DFT results

| Compound | Symmetry | Case | Theory | Remark | Result |
|---|---|---|---|---|---|
| bare W(110) | - | reaction [C4H3N]H* + MoCl5 → [C4H3N]MoCl4* + HCl at a full inhibitor layer of pyrrole (bound by pyrrole → C4H4N* + ½ H2; 4.7 per nm²), 1.48 nm² cell, gas at 10 Pa | transition-state theory on rev-vdW-DF2//r²SCAN+rVV10 | not checked against measurements; each molecule is taken to wait as the bound ion; from a constrained structure, not a true saddle; the adsorbed precursor is ionized, so this holds only at about one per cell; the separated products may be too high; with estimated vibrations | log10 of the net turnover frequency in s⁻¹ at 250 °C, neglecting competing reactions -1.5; log10 of the net turnover frequency in s⁻¹ at 400 °C, neglecting competing reactions 1.2; log10 of the net turnover frequency in s⁻¹ at 550 °C, neglecting competing reactions 1.2 |
| amorphous InGaZnO$_{4}$ generated with a cooling rate of 3 K/ps | - | O atom (bonded to 1 Ga and 2 Zn; 3.97 Å from the defect) at an O vacancy holding two H (charge +2; as one H on metal and a hydroxyl; the missing O was bonded to 2 In and 1 Ga; nearest metals Ga at 1.9 Å, In at 2.0 Å, In at 2.3 Å, Ga at 3.3 Å and Zn at 3.6 Å) | DFT (r2SCAN) | such values missed their lab check; a learned potential made the glass | ¹⁷O QCC (C_Q) 4.72 MHz; asymmetry parameter of the nuclear quadrupole interaction 0.59 |
| bare Ir(111) surface | - | O atom (bonded to C, and to Ir of the surface) of intact adsorbed EtCOOH, areal coverage of 0.98 per square nanometer | PBEsol ΔSCF on r²SCAN+rVV10 geometries | its lab check passed, but had no case like this | O 1s core-electron binding energy (CEBE) from E$_{F}$ on a scale anchored to one measured line 532.14 eV |
| SiC | P6$_{3}$mc | glide on (0001) with slip vector 1/3[2$\bar{1}$$\bar{1}$0], 4H polytype, shuffle set, 2% biaxial compressive strain | HSE06 on r²SCAN geometries | not checked against measurements | unstable stacking energy, atoms relaxed only perpendicular to the fault plane 4279 mJ/m² |
| surface dissociation step Al(CH$_{3}$)$_{2}$Cl$_{2}$* + * → Al(CH$_{3}$)$_{2}$Cl* + Cl* on Al/Ni-terminated NiAl(110) | - | - | r²SCAN+rVV10//rev-vdW-DF2 | the same calculation in rev-vdW-DF2 missed its lab check | activation energy from the adsorbed reactant 0.38 eV |
| reaction Rh(Me-amd)(CO)2* → Rh(CO)2* + Me-amd* on Al/Rh-terminated RhAl(110) | - | Me-amd: N,N'-dimethylacetamidinate | harmonic transition-state theory on r²SCAN+rVV10//rev-vdW-DF2 | the same calculation in rev-vdW-DF2 missed its lab check on barriers | log10(k$_{f}$/s⁻¹) at 200 °C 12.0; log10(k$_{f}$/s⁻¹) at 300 °C 12.2; log10(k$_{f}$/s⁻¹) at 400 °C 12.3; log₁₀(k_−1/s⁻¹), reverse step, per site with θ = 1 for each reacting adsorbate, T = 300 °C 5.0; base-10 logarithm of the reactive sticking coefficient at 300 °C 0.0 |
| cobalt at the coincidence-lattice interface of molybdenum (110) with the oxygen-terminated (0001) face of α-quartz SiO$_{2}$ | - | 1 solute per 1.19 nm², 17:6 surface unit cell match, twist angle 4.7°, SiO$_{2}$ strain -0.9% and -4.3% | DFT (PBEsol) | not checked against measurements; an idealized interface, with no sites tried inside the SiO2; the partner has distorted | impurity segregation energy from substitutional solution in bulk molybdenum, energetically most favourable site (negative if bound) -1.21 eV |
| amorphous SiO$_{2}$ with 4.1 OH/nm² | - | reaction WF6 → WF5* + F* at a full inhibitor layer of bis(dimethylamino)dimethylsilane (bound by SiMe2(NMe2)2 + H* → SiC4H12N* + C2H7N; 2.1 per nm²), less one molecule per cell,, 1.45 nm² of surface per supercell | HSE06-D3(BJ)//r²SCAN+rVV10 | not checked against measurements; one patch of a glass that a learned potential made; the reference layer relaxed to a lower form; the slab has a lower form | transition-state energy relative to the separated reactants 1.40 eV; E$_{TS}$ − E$_{IS}$, with the adsorbed state as initial state (IS) 1.93 eV; ΔE‡ shift of the TS level by the inhibitor (inhibited − uninhibited, best site on each) 0.97 eV |
| oxygen vacancy complexed with fluorine in the vicinity of the interface of amorphous Al$_{2}$O$_{3}$ with bixbyite-type In$_{2}$O$_{3}$(001) | - | 7.3 Å from interface 1, on the bixbyite In$_{2}$O$_{3}$ side | HISS | one site in one model; not checked against measurements | binding energy of F relative to a free F atom (positive if bound), charge state +1 before and after binding 6.10 eV; BE w.r.t. free F atom (E$_{F}$ at bixbyite In$_{2}$O$_{3}$ VB edge, positive = bound) 2.75 eV; E$_{b}$ vs. free F atom (E$_{F}$ = E$_{v}$ + E$_{g}$/2 in bixbyite In$_{2}$O$_{3}$, > 0 if bound) 4.53 eV; fluorine binding energy referenced to the isolated atom in the n-type limit (Fermi energy at the CBM of bixbyite In$_{2}$O$_{3}$, positive if favorable) 5.94 eV |
| polar orthorhombic (Pca21) HfO2 with Al on 12.5% of the cation sites, Si on 6.25% of the cation sites and compensating vacancies on 3.12% of the O sites | - | stress-free, one quasi-random Hf26Al4Si2O62 cell | hybrid DFT (HSE06) | not checked against measurements; the polar phase is strongly distorted | average high-frequency dielectric constant ε$_{∞}$ 4.12 |
| gaseous FeOCl⁺ | - | quintet, cation of: chlorooxoiron | PBE0-D3(BJ)//ωB97X-D3(BJ) | the triplet is spin-contaminated, so the true gap may differ much | triplet–quintet electronic energy gap, E(triplet) − E(quintet) 0.50 eV |
| zinc-blende GaP | F$\bar{4}$3m | Zr-on-Ga substitution (ZrGa), charge state +1, free-carrier scattering neglected, defect concentration 1 × 10²⁰ cm⁻³ | r²SCAN + T-matrix and Boltzmann transport | this method missed its lab check on dopants that give free carriers | ⟨τ$_{ph}$-def⁻¹⟩ at 0.5 THz (mass difference only) 0.00088 ns⁻¹; ⟨τ$_{ph}$-def⁻¹⟩ at 1 THz (mass difference only) 0.017 ns⁻¹; ⟨τ$_{ph}$-def⁻¹⟩ at 1.5 THz (mass difference only) 0.12 ns⁻¹; ⟨τ$_{ph}$-def⁻¹⟩ at 2 THz (mass difference only) 0.66 ns⁻¹; ⟨τ$_{ph}$-def⁻¹⟩ at 3 THz (mass difference only) 9.6 ns⁻¹ |
| gaseous Si(SH)4 | - | name: tetrakis(sulfanyl)silane | ωB97X-D3(BJ) | - | centre-to-ligand Si–S distance 2.116 Å; smallest S–Si–S valence angle 107 °; largest S–Si–S bond angle 116 ° |
| HfO$_{2}$ on (001)-oriented Si | - | Hf atom (bonded to 8 O at 2.00 to 2.73 Å; 2.8 Å from the defect's centre; 2.9 Å into the amorphous HfO2 from the interface) at interstitial H (charge +1; 2.2 Å into the amorphous HfO2 from the interface) in a stack | r²SCAN ΔSCF on HSE06 geometries | atoms' shifts narrowly missed their lab check; one small model of the interface; a final state kept from drawing electrons into an empty level; the frozen core made Hf's shifts 21% too large in test molecules | Hf 4f BE shift vs. the same atom without the defect 0.56 eV |
| supported Ru_4 cluster on hydroxylated α-Al$_{2}$O$_{3}$(0001) at a bridging-OH density of 15.3 nm⁻² | - | unreacted on the surface | HSE06+D3(BJ)//r²SCAN+rVV10 | the same calculation in r2SCAN+rVV10 missed its lab check; its magnetic state differs between methods; the flat form isn't level | energy of the heaped or upright form less the flat-lying form 0.05 eV |
| reaction 1/2 [CoCl2]2(g) + Si3H8(g) → CoSi2(s) + SiCl2(g) + 4 H2(g) | - | - | optB88-vdW//rev-vdW-DF2 | this method missed its lab check, putting depositions too far uphill | reaction energy from total electronic energies -2.45 eV; Gibbs reaction energy at 200 °C, all gases at 1 bar each -4.23 eV; Gibbs reaction energy at 300 °C, all gases at 1 bar each -4.55 eV; Gibbs reaction energy at 400 °C, all gases at 1 bar each -4.88 eV |